DFT results

bare W(110), reaction C4H12NSi* + H2O → C4H13NOSi + H* at a full inhibitor layer of bis(dimethylamino)dimethylsilane (bound by SiMe2(NMe2)2 → SiC4H12N* + C2H6N*; 1.3 per nm²), 1.48 nm² cell, gas at 10 Pa
functional: transition-state theory on optB88-vdW//r²SCAN+rVV10
remark: r2SCAN+rVV10 missed its lab check on layers' densities and losses
Ea(from adsorbed state, 250 °C) in the Arrhenius rate law: 0.11 eV
log10[k(250 °C)/s⁻¹] for the adsorbed precursor state reacting: 11.6
log10(k_−1/s⁻¹) for the reverse step at 250 °C: 4.6
Arrhenius activation energy of the gaseous product's desorption step, 250 °C: 1.23 eV
250 °C desorption rate constant of the gaseous product, as log10(k/s⁻¹): 8.0
log10 of the probability of reaction per gas-surface collision at 250 °C: -3.6

amorphous HfO2 with 6.7 OH per nm², reaction O-H* + HfI4 → O-HfI3* + HI at a full inhibitor layer of butanethiol (bound by BuSH + OH* → C4H9S* + H2O; 3.3 per nm²), less one molecule per cell,, 1.19 nm² cell, gas at 10 Pa
functional: transition-state theory on rev-vdW-DF2//r²SCAN+rVV10
remark: not checked against measurements; an unconfirmed saddle; one patch of a glass that a learned potential made; with estimated vibrations
Ea(from adsorbed state, 250 °C) in the Arrhenius rate law: 0.67 eV
log10[k(250 °C)/s⁻¹] for the adsorbed precursor state reacting: 6.6
log10(k_−1/s⁻¹) for the reverse step at 250 °C: 11.1
log10 of the probability of reaction per gas-surface collision at 250 °C: -0.1

amorphous SiO2 surface with an OH density of 4.1 nm⁻², reaction O-H* + Hf(NMe2)4 → O-Hf(NMe2)3* + HNMe2 (Hf(NMe2)4 = tetrakis(dimethylamido)hafnium) at a full inhibitor layer of bis(dimethylamino)dimethylsilane (bound by SiMe2(NMe2)2 + H* → SiC4H12N* + C2H7N; 2.1 per nm²), 1.45 nm² supercell, gas pressure 10 Pa
functional: transition-state theory on r²SCAN+rVV10
remark: not checked against measurements; one patch of a glass that a learned potential made; the slab has a lower form; with estimated vibrations
Ea(from adsorbed state, 250 °C) in the Arrhenius rate law: 0.44 eV
log10 of the forward prefactor in s⁻¹ at 250 °C, with the adsorbed state as the initial state: 11.2
log10[k(250 °C)/s⁻¹] for the adsorbed precursor state reacting: 7.0
log10(k_−1/s⁻¹) for the reverse step at 250 °C: 3.4
Arrhenius activation energy of the gaseous product's desorption step, 250 °C: 0.41 eV
log10 of the frequency factor for desorption of the gaseous product in s⁻¹ at 250 °C: 15.5

TiN (100), bare, reaction Hf(NMe2)4 → C8H23HfN4* + H* (by C-H scission, on the surface's metal atoms; Hf(NMe2)4 = tetrakis(dimethylamido)hafnium) at a full inhibitor layer of 3-hexyne (bound by hexyne → C6H9* + ½ H2; 2.8 per nm²), 1.78 nm² supercell, gas pressure 10 Pa
functional: transition-state theory on optB88-vdW//r²SCAN+rVV10
remark: not checked against measurements; from a constrained structure, not a true saddle; its electronic state is in doubt; with estimated vibrations
Ea(from adsorbed state, 250 °C) in the Arrhenius rate law: 1.44 eV
log10[k(250 °C)/s⁻¹] for the adsorbed precursor state reacting: -6.1

hydroxylated monoclinic ZrO2(-111) with 4.5 bridging OH nm⁻², reaction [C4H9S]* + Ru(tmm)(CO)3 → [C4H9S]Ru(tmm)(CO)2* + CO (Ru(tmm)(CO)3 = tricarbonyl(trimethylenemethane)ruthenium) at a full inhibitor layer of butanethiol (bound by BuSH + OH* → C4H9S* + H2O; 3.0 per nm²), 1.33 nm² supercell, gas pressure 10 Pa
functional: transition-state theory on HSE06-D3(BJ)//r²SCAN+rVV10
remark: not checked against measurements; an unconfirmed saddle; with estimated vibrations
Ea(from adsorbed state, 250 °C) in the Arrhenius rate law: 1.85 eV
log10[k(250 °C)/s⁻¹] for the adsorbed precursor state reacting: -4.8
log10(k_−1/s⁻¹) for the reverse step at 250 °C: 5.0
log10 of the probability of reaction per gas-surface collision at 250 °C: -14.8

clean copper (111) surface, reaction Ru(EtCp)2 → C14H17Ru* + H* (by C-H scission; Ru(EtCp)2 = bis(ethylcyclopentadienyl)ruthenium) at a full inhibitor layer of acetylacetone (enol) (bound by Hacac → C5H7O2* + ½ H2; 2.7 per nm²), 1.48 nm² supercell, gas pressure 10 Pa
functional: transition-state theory on r²SCAN+rVV10
remark: not checked against measurements; an unconfirmed saddle; the inhibitors move aside, over an unknown barrier; with estimated vibrations
Ea(from adsorbed state, 250 °C) in the Arrhenius rate law: 1.49 eV
log10 of the forward prefactor in s⁻¹ at 250 °C, with the adsorbed state as the initial state: 13.9
log10[k(250 °C)/s⁻¹] for the adsorbed precursor state reacting: -0.5
log10(k_−1/s⁻¹) for the reverse step at 250 °C: 7.0
log10 of the probability of reaction per gas-surface collision at 250 °C: -12.9

bare Mo(110), reaction MoOF4 → MoOF3* + F* at a full inhibitor layer of bis(dimethylamino)dimethylsilane (bound by SiMe2(NMe2)2 → SiC6H17N2* + ½ H2; 2.0 per nm²), less one molecule per cell,, 1.54 nm² cell, gas at 10 Pa
functional: transition-state theory on rev-vdW-DF2//r²SCAN+rVV10
remark: not checked against measurements; with estimated vibrations
Ea(from adsorbed state, 400 °C) in the Arrhenius rate law: 0.13 eV
log10[k(400 °C)/s⁻¹] for the adsorbed precursor state reacting: 12.3
log10(k_−1/s⁻¹) for the reverse step at 400 °C: 10.3
log10 of the forward rate per site in s⁻¹ at 400 °C, ignoring the reverse reaction: 4.2

amorphous Si3N4, surface groups: 4.3 NH2/nm² + 4.3 NH/nm², reaction [CH3O3S]* + Ru(tmm)(CO)3 → [CH3O3S]Ru(tmm)(CO)2* + CO (Ru(tmm)(CO)3 = tricarbonyl(trimethylenemethane)ruthenium) at a full inhibitor layer of methanesulfonic acid (bound by MeSO3H + NH2* → CH3SO3* + NH3; 3.4 per nm²), 1.16 nm² supercell, gas pressure 10 Pa
functional: transition-state theory on ωB97M-V//r²SCAN+rVV10
remark: not checked against measurements; an unconfirmed saddle; its edge-sharing tetrahedra may be unusually reactive; one patch of a glass that a learned potential made; the slab has a lower form; with estimated vibrations
Ea(from adsorbed state, 250 °C) in the Arrhenius rate law: 1.83 eV
log10[k(250 °C)/s⁻¹] for the adsorbed precursor state reacting: -4.1
log10(k_−1/s⁻¹) for the reverse step at 250 °C: 8.5
log10 of the probability of reaction per gas-surface collision at 250 °C: -15.6

clean ruthenium (0001) surface, reaction Ru(EtCp)2 → C14H17Ru* + H* (by C-H scission; Ru(EtCp)2 = bis(ethylcyclopentadienyl)ruthenium) at a full inhibitor layer of benzenethiol (bound by PhSH → C6H5* + S* + ½ H2; 1.9 per nm²), less one molecule per cell,, 1.57 nm² supercell, gas pressure 10 Pa
functional: transition-state theory on optB88-vdW//r²SCAN+rVV10
remark: not checked against measurements; an unconfirmed saddle; the inhibitors move aside, over an unknown barrier; with estimated vibrations
Ea(from adsorbed state, 250 °C) in the Arrhenius rate law: 1.14 eV
log10[k(250 °C)/s⁻¹] for the adsorbed precursor state reacting: 2.1
log10 of the probability of reaction per gas-surface collision at 250 °C: -0.1

amorphous TiO2 with 4.1 OH per nm², reaction O-[C3H9Si]* + MoO2Cl2 → O-MoOCl2(O[C3H9Si])* at a full inhibitor layer of (dimethylamino)trimethylsilane (bound by SiMe3(NMe2) + H* → SiC3H9* + C2H7N; 3.4 per nm²), 1.46 nm² cell, gas at 10 Pa
functional: transition-state theory on rev-vdW-DF2//r²SCAN+rVV10
remark: not checked against measurements; one patch of a glass that a learned potential made; with estimated vibrations
Ea(from adsorbed state, 400 °C) in the Arrhenius rate law: 1.30 eV
log10[k(400 °C)/s⁻¹] for the adsorbed precursor state reacting: 2.0
log10(k_−1/s⁻¹) for the reverse step at 400 °C: 3.0
log10 of the forward rate per site in s⁻¹ at 400 °C, ignoring the reverse reaction: -8.3

H-terminated Si(100)-(2×1), one H per surface dimer atom, reaction Ge2H6 → GeH2(GeH3)* + H* (opening one of the surface's Si-Si bonds), 1.18 nm² supercell, gas pressure 10 Pa
functional: transition-state theory on HSE06-D3(BJ)//r²SCAN+rVV10
remark: r2SCAN+rVV10 missed its lab check on sticking probabilities
Ea(from adsorbed state, 250 °C) in the Arrhenius rate law: 2.18 eV
log10[k(250 °C)/s⁻¹] for the adsorbed precursor state reacting: -8.2
log10(k_−1/s⁻¹) for the reverse step at 250 °C: -9.4
log10 of the probability of reaction per gas-surface collision at 250 °C: -19.9

amorphous Al2O3 surface with an OH density of 7.2 nm⁻², reaction [C8H17S]* + MoCl5 → Cl* + [C8H17S]MoCl4 at a full inhibitor layer of 1-octanethiol (bound by OctSH + OH* → C8H17S* + H2O; 4.5 per nm²), less one molecule per cell,, 1.11 nm² supercell, gas pressure 10 Pa
functional: transition-state theory on optB88-vdW//r²SCAN+rVV10
remark: not checked against measurements; from a constrained structure, not a true saddle; one patch of a glass that a learned potential made; the slab has a lower form; the true top may be higher; with estimated vibrations
Ea(from adsorbed state, 400 °C) in the Arrhenius rate law: 0.72 eV
log10[k(400 °C)/s⁻¹] for the adsorbed precursor state reacting: 7.8
log10 of the probability of reaction per gas-surface collision at 400 °C: -2.5